Calculated properties

At the RPBE on r2SCAN+rVV10 geometries level, a shorted MIM capacitor with Ru(0001) electrodes and a tetragonal (P42/nmc) Hf0.5Zr0.5O2(100) dielectric (8 cation planes thick, ordered alloy, clamped to the polar phase's lattice, pseudocubic indices, fourfold axis in the plane along the polar phase's long axis, hcp Ru strained to fit the film, abrupt single-domain model) (remark: not checked against measurements; the electrode is strained by up to 5.9%) shows an out-of-plane electric field strength in the film of 0.4 MV/cm.
According to TASK on r2SCAN geometries, In-site-doped InAs (F-43m) with 5.6×10²⁰ Hg atoms per cm³ (3.12% of that sublattice) (periodic array of neutral dopants, at the undoped r2SCAN+rVV10 lattice, no spin-orbit coupling) (remark: not checked against measurements) has a hole–dopant coupling strength (RMS matrix element × cell volume, Δk = 0.52 Å⁻¹, 0.24 eV from the VBM) of 85 eV Å³.
At the PBEsol ΔSCF on r2SCAN geometries level, a Se vacancy in zinc selenide (ZnSe) (charge 0, atom: Se with 4 Zn at 2.38 to 2.48 Å, 4.0 Å from the defect) (remark: such values missed their lab check, which had only other elements) shows a Se 3d core-level binding energy shift from the defect-free crystal of 0.15 eV.
At the HSE06 on r2SCAN geometries level, an In atom (bonded to 6 O; 3.94 Å from the defect) at an O vacancy holding one H (charge +1; as H on metal; the missing O was bonded to 3 In and 1 Zn; nearest metals Zn at 2.0 Å, In at 2.1 Å, In at 2.2 Å, In at 2.8 Å and In at 3.5 Å) in non-crystalline In-Zn oxide of metal composition In:Zn = 2:1 (remark: such values missed their lab check, which had only other elements; a learned potential made the glass) shows a nuclear quadrupole interaction constant C_Q(¹¹⁵In) of 235 MHz.
According to DD-RSH-CAM, Gd at the Zr position in tetragonal zirconia has an off-center displacement of Gd (charge state +1) of 0.08 Å.
At the HSE level, Au at the Si position in zinc-blende Si0.5Ge0.5 (an ordered alloy, charge +1, spin 1, about C1 symmetry, nucleus: Si with 4 Ge at 2.39 to 2.40 Å, 3.96 Å from the atom with the most spin) (remark: the ground state is unsure; the isotropic part lacks core polarization) shows a ²⁹Si principal hyperfine coupling constant (smallest in magnitude) of -1.67 MHz, an intermediate-magnitude principal value of the ²⁹Si hyperfine tensor of -1.82 MHz and a largest-magnitude principal value of the ²⁹Si hyperfine tensor of -8.04 MHz.
At the DD-PBE0 on HSE06 geometries level, a La vacancy complexed with F at the O position in hexagonal lanthanum oxide (charge -3, spin 1/2, on the O site with 4 La at a mean 2.39 Å, about Cs symmetry, nucleus: La with 6 O at 2.38 to 2.73 Å and 1 F at 2.48 Å, with the most spin, mean of 2 alike) shows a net spin within the atom's Voronoi cell of 0.080 electrons.
At the r2SCAN on HSE06 geometries level, C at the N position complexed with B at the Al position in aluminum nitride (AlN) (charge +2, spin 1/2, about Cs symmetry, nucleus: Al with 4 N at 1.88 to 1.93 Å, 4.97 Å from the atom with the most spin, mean of 2 alike) (remark: the sign means little, as η is near 1) shows a ²⁷Al C_Q of 2.33 MHz.